{"formula": "HfZrO4", "sg": "Pc", "case": "Ga on Hf's site, polar orthorhombic phase, Hf and Zr in alternate (001) planes, charge 0, spin 1/2, about C1 symmetry, nucleus: O with 1 Ga at 2.03 Å, 1 Hf at 2.36 Å and 1 Zr at 2.36 Å, with the most spin", "xc": "DD-PBE0 on HSE06 geometries", "remark": "a lower, rearranged state exists", "¹⁷O Fermi contact term [MHz]": -45.7, "¹⁷O anisotropic HFCC A_aniso (A∥ = A_iso + 2A_aniso) [MHz]": -121, "¹⁷O CQ [MHz]": -12.7, "atomic spin population (Voronoi partitioning) [electrons]": 0.804}
{"formula": "the gas-phase reaction In(tBu)3 → In(tBu)2 + tBu", "xc": "PBE0-D3(BJ)", "remark": "not checked against measurements", "BDE at 298 K [kJ/mol]": 185.3, "molar reaction entropy Δ_rS_m at 298 K and 1 bar [J/(mol K)]": 212}
{"formula": "Y-doped Pca21 Hf0.5Zr0.5O2 (Y_Hf + V_O pair at a head-to-tail 90° DW, wall plane (011))", "case": "a twin that exchanges b and c, by the operation (a,c,b), cations ordered in planes that alternate along a, charge +1, defect at (0, 0, 0) and (0.25, -0.25, -0.25) of the non-polar parent's cell, 3-fold O site, one defect per 75 Å² of wall, wall moving with oxygen staying in its cation tetrahedron", "xc": "r²SCAN+rVV10", "remark": "not checked against measurements", "domain-wall motion barrier without the defect, for the same wall area [eV]": 0.067}
{"formula": "Co_Se defect in a free-standing 2H-MoSe2 monolayer", "xc": "HSE06", "remark": "such sites, shapes and spins missed their lab check", "total spin magnetisation (q = +1) [Bohr magnetons]": 2, "shortest Co–Mo interatomic distance at charge +1 [Å]": 2.63, "q_Bader(Co), charge state +1 [e]": 0.28, "shortest Co–Mo interatomic distance at charge 0 [Å]": 2.55, "q_Bader(Co), charge state 0 [e]": 0.28, "shortest Co–Mo interatomic distance at charge -1 [Å]": 2.54}
{"formula": "the third transition state in the aqueous oxidation of the Ge-H bond of GeF3-H by H2O2", "case": "3 further explicit waters, etchant at 1 mol/L, multistep oxidation; at this point: H-O forms, Ge-H breaks and O-O breaks", "xc": "ωB97M-V/SMD//B3LYP-D4", "remark": "probably too high, as this functional overestimates saddles with a long O-O bond", "Wiberg bond index (WBI) for the Ge-H bond to the departing group": 0.56, "IAO charge on the central Ge atom [e]": 1.65, "leaving H atom charge (IAO) [e]": -0.06}
{"formula": "amorphous mixed oxide of indium, gallium and zinc in the atomic proportions 1:1:2", "case": "O atom (of a hydroxyl; neighbours Ga at 1.88 Å (which has 4 O), In at 2.15 Å (4 O); H at 0.966 Å; 0.97 Å from the defect) at interstitial H (charge -1; as a hydroxyl; nearest metals Ga at 2.4 Å, In at 2.6 Å, Zn at 2.9 Å, Ga at 3.1 Å and Ga at 3.3 Å)", "xc": "r²SCAN ΔSCF", "remark": "a learned potential made the glass; metals trap two of the electrons, and in HSE06 such forms are almost never as stable as charge +1; includes a lasting rearrangement of the glass; without the cell's charged background, about 0.2 eV higher per unit of positive charge", "O 1s BE shift vs. mean O BE of the defect-free film [eV]": 1.60}
{"formula": "decomposition of surface-bound Al(CH3)2Br to surface-bound Al(CH3)2 and bromine adatom on Mo(111)", "xc": "harmonic transition-state theory on r²SCAN+rVV10//rev-vdW-DF2", "remark": "the same calculation in rev-vdW-DF2 missed its lab check on barriers", "log10 k_fwd (s⁻¹) at 200 °C": 9.8, "log10 k_fwd (s⁻¹) at 300 °C": 10.3, "log10 k_fwd (s⁻¹) at 400 °C": 10.6, "log10 of the site-normalized backward rate constant in s⁻¹ at unit coverages, 300 °C": 7.2, "log10 of the probability of reaction per surface impingement from the gas at 300 °C": 0.0}
{"formula": "CCHC(C)CHC* dissociation into CCHCCHC* and C* on Ru(10-11)", "xc": "optB88-vdW//rev-vdW-DF2", "remark": "the same calculation in rev-vdW-DF2 missed its lab check", "transition-state energy relative to the adsorbed reactant [eV]": 1.67}
{"formula": "adsorbed AlBrCl2 on Al/Sc-terminated Al3Sc(111)", "xc": "rev-vdW-DF2", "remark": "this method missed its lab check on binding energies", "Gibbs free energy change on adsorption (harmonic) at 200 °C and 10 Pa [eV]": -0.70, "Gibbs free energy change on adsorption (harmonic) at 300 °C and 10 Pa [eV]": -0.45, "Gibbs free energy change on adsorption (harmonic) at 400 °C and 10 Pa [eV]": -0.20}
{"formula": "Pd3Pb2As", "sg": "Cmc21, #36", "case": "r²SCAN geometry, cell setting with c < b < a", "xc": "PBEsol + Boltzmann transport with a constant mean free path", "remark": "the same calculation in r2SCAN missed its lab check", "effective carrier density derived from the magnitude of the averaged Hall coefficient at 295 K [×10²² cm⁻³]": 1.77, "Hall mobility μH at 295 K per nanometer of mean free path [cm² V⁻¹ s⁻¹]": 1.46}
{"formula": "isolated system of one neutral tellurium atom and one neutral hafnium atom", "case": "most stable electronic state found, E = 0 for the dissociated atoms", "xc": "scalar-relativistic MP2", "remark": "not checked against measurements; lacks spin-orbit coupling, which matters here", "E_int at R = 1.1 Å [eV]": 188.6, "E_int at R = 1.2 Å [eV]": 124.3, "E_int at R = 1.3 Å [eV]": 82.09, "E_int at R = 1.4 Å [eV]": 54.54, "E_int at R = 1.5 Å [eV]": 36.34, "E_int at R = 1.6 Å [eV]": 23.37}
{"formula": "ferroelectric o-phase (Pca21) Hf0.5Zr0.5O2 (001) layer between two grounded Ir (111) contacts", "case": "single-domain ordered-alloy film of 8 cation layers, abrupt interfaces, fcc-Ir coherently strained to the film, cubic fluorite as the polarization reference", "xc": "LDA on r²SCAN+rVV10 geometries", "remark": "not checked against measurements; the electrode is strained by up to 6.7%", "out-of-plane electric field in the film (negative when opposite to the polarization) [MV/cm]": 0.5}
{"formula": "clean (110) surface of tungsten", "case": "reaction HfCp2Me2 → Hf(C5H5)2Me* + Me* (HfCp2Me2 = bis(cyclopentadienyl)dimethylhafnium) at a full inhibitor layer of trimethoxy(propyl)silane (bound by Si(nPr)(OMe)3 → SiC5H13O2* + CH2O* + ½ H2; 2.0 per nm²), 1.48 nm² surface unit cell, gas-phase pressure of 10 Pa", "xc": "transition-state theory on optB88-vdW//r²SCAN+rVV10", "remark": "not checked against measurements; a product has no bond to the surface, and might desorb; an unconfirmed saddle; the inhibitors move aside, over an unknown barrier; with estimated vibrations", "log10(k_−1/s⁻¹) for the reverse step at 250 °C": 3.2}
{"formula": "B1 MgO", "case": "Re_{Mg} defect", "xc": "DD-RSH-CAM", "PL FWHM (300 K, hole capture, initial charge +1) [eV]": 0.79}
{"formula": "gaseous TaMeCl2", "case": "name: dichloro(methyl)tantalum", "xc": "ωB97M-V//ωB97X-D3(BJ)", "remark": "a ground state's spin is unsure", "Ta 5d contribution to the orbital occupied by the extra electron at the optimized anion geometry [%]": 56, "Ta 6s contribution to the orbital occupied by the extra electron at the optimized anion geometry [%]": 37, "RMS radius of the excess-electron orbital in the relaxed anion [Å]": 2.0}
{"formula": "gas-phase dissociative electron attachment e⁻ + ZnMe(OH) → ZnMe + OH⁻", "xc": "CCSD(T)//ωB97X-D3(BJ)", "remark": "not checked against measurements", "thermochemical reaction threshold ΔE(0 K) [eV]": 2.73}